First-principles data

- HfSn2S5Se, two-dimensional structure, under an in-plane biaxial strain of -2.4%: DFT-PBE computed smallest direct gap 1.078 eV
- SrMn2As2 [P-3m1, no. 164], magnetic ordering: ferromagnetic: DFT (LDA) (remark: doubtful: it includes the strain energy of another functional's geometry) formation energy -0.4 eV per atom
- Li2NbBiO6 [R3, no. 146]: MACE-MPA-0 (machine-learned potential) shear modulus (Hill average) 29.27 GPa, Young's modulus (Hill average) 77.71 GPa, elastic constant C11 158.3 GPa, elastic constant C12 75.31 GPa, elastic constant C13 26.51 GPa, elastic constant C33 121.5 GPa
- B2 LaMg [Pm-3m], +1% biaxial strain in the (110) plane: DFT (r2SCAN) density of states within about 0.2 eV of the Fermi level 1.041 states/eV per atom, mean Fermi velocity 3.368 10⁵ m/s, energy relative to the unstrained cell 1.395 meV/atom, mean in-plane stress, positive in tension 0.762 GPa
- Bi2Se3 (dibismuth triselenide), two-dimensional structure: DFT (LDA) lowest optical phonon at the zone centre (negative if imaginary) 41.88 cm⁻¹
- Sn2SSe [R-3m], R-3m order with 12% unlike pairs: PET-OMAD-S (machine-learned potential) volume 25 Å³ per atom
- WMoSe4, two-dimensional structure, under an in-plane biaxial strain of +1.6%: GFN1-xTB (tight binding) energy relative to the unstrained cell 5.339 meV/atom, mean in-plane stress, positive in tension 1.630 N/m
- CdSb (cadmium monoantimonide) [Pbca, no. 61]: DFT (r2SCAN) (remark: doubtful: it includes the strain energy of another functional's geometry) formation energy -0.1 eV per atom [expt.: formation enthalpy = -0.0746 eV/atom (298 K)]